First-principles data

## Rh2O3(II)-type In2O3, N_{O} (site 1 of 2), 1/24 substitution
DFT (LDA) results
remark: doubtful
calculated largest eigenvalue gap in the neighborhood of the Fermi level: 0.323 eV
experiment: undoped In2O3 (cubic, Ia-3): band gap 2.8 eV (direct)

## trigonal ordered Mg0.5Zn0.5O [P3m1, trigonal], V_{Mg}[0], (0001)-oriented, in-plane biaxial strain of +2%, supercell size 36 atoms
optB88-vdW+U results
net magnetic moment of the simulation cell (spin only): 2 μ_B
maximum site-projected spin moment: 0.273 μ_B

## rhombohedral AlO3Ti [R3c, rhombohedral]
SevenNet-0 (machine-learned potential) results
formation energy per atom: -2.87 eV/atom

## orthorhombic ordered W0.5Mo0.5O2 [Cmmm, orthorhombic]
DFT-PBEsol results
a-axis length: 6.964 Å
b: 6.990 Å
cell parameter along the c axis: 2.685 Å
mass density: 8.734 g/cc
mean NN distance: 1.963 Å
shortest interatomic distance: 1.950 Å

## cubic MoNiSi [F-43m, cubic]
DFT (r2SCAN) results
remark: doubtful: it includes the strain energy of another functional's geometry
formation energy per atom: -0.02 eV/atom

## trigonal Al2CNTi4(10-10) slab [P-3m1, trigonal], t_film = 10.4 Å
DFT (LDA) results
remark: doubtful: it includes the strain energy of another functional's geometry
E_surf: 3.00 J m⁻²

## trigonal HgSeTeZn(11-20) slab [P3m1, trigonal], t_film = 8.6 Å
LAK results
CBM depth below vacuum: 4.15 eV

## schiavinatoite (BNbO4)
HSE06@PBE results
calculated energy band gap: 4.96 eV

## monoclinic Hf2N2Ti [P2/m, monoclinic]
LAK results
DOS within ~0.4 eV of EF: 0.332 states/eV per atom

## PbSe [Cmcm], sheet, 2 layers
HSE06@PBE results
ionization potential (IP): 4.78 eV

## orthorhombic CGe3Si3Sn [Pmm2, orthorhombic], Sn_{Si}[0] (next to 2 C), 32-site supercell
LAK results
DOS within ~0.4 eV of EF: 0.122 states/eV per atom

## rhombohedral ordered Ga0.5Al0.5Sb(11-20) slab [R3m, rhombohedral], t_film = 4.3 Å
DFT-PBEsol results
calculated energy band gap: 1.16 eV

## MnPtSb [F-43m], (110) surface, 11.0 Å film
DFT-PBE results
net spin moment: 1.35 μB/atom

## MgSb2O6 [P42/mnm], (100) surface, 9.4 Å film
DFT (r2SCAN) results
E_surf: 1.47 J m⁻²

## 1T-HfSe2 [P-3m1, trigonal], V_{Se}[0], +0.8% biaxial (0001) strain, 27-atom supercell, Hf-rich conditions
PBE+D3(BJ) results
remark: doubtful
E_f: 1.36 eV

## Ga4Te3S [P3m1], Ge substituting for Ga (site 1 of 4), under -2% of biaxial strain in the (0001) plane, 1 in 16
PBE+D3(BJ) results
remark: doubtful
net magnetic moment of the simulation cell (spin only): 0.211 μ_B
maximum site-projected spin moment: 0.018 μ_B

## tetragonal KNa2S4Sb(001) slab [I-42m, tetragonal], t_film = 3.9 Å
DFT-PBE results
ionization potential (IP): 5.96 eV

## orthorhombic TiW(100) slab [Cmmm, orthorhombic], t_film = 7.9 Å
DFT-PBEsol results
E_surf: 2.84 J m⁻²

## trigonal ordered In0.5Ga0.5N [P3m1, trigonal]
DFT-PBEsol results
a-axis length: 3.354 Å
cell parameter along the c axis: 5.500 Å
mass density: 6.587 g/cc
mean NN distance: 1.993 Å
shortest interatomic distance: 1.922 Å

## trigonal C5MoSi4 [P3m1, trigonal]
AM05 results
DOS within ~0.4 eV of EF: 0.235 states/eV per atom

## monoclinic ordered WSe0.5Te1.5 [Pm, monoclinic], H_{i}[0], pure-element reservoirs, 24-atom supercell
PET-OMat-S (machine-learned potential) results
remark: doubtful: it includes the strain energy of another functional's geometry
E_f: 0.50 eV

## orthorhombic HfO9Sr3Ti2 [Cmmm, orthorhombic], Ga_{Ti}, 1/4 substitution
DFT-PBEsol results
ΔE_sub: 5.75 eV

## monoclinic GeSSe5Sn2 [Cm, monoclinic], ultrathin sheet, number of layers: 1
DFT (LDA) results
remark: doubtful
CBM depth below vacuum: 5.76 eV

## orthorhombic CaO3Zr
DFT (r2SCAN) results
remark: doubtful: it includes the strain energy of another functional's geometry
formation energy per atom: -3.64 eV/atom
experiment: formation enthalpy -1766.9 kJ/mol (298 K)